{"compound": "NaMg2AlSeS3", "space_group": "Cm", "system": "+2% biaxial strain in the (010) plane, other dimensions held", "method": "DFT-r2SCAN", "electron band mass [m_e]": 0.28}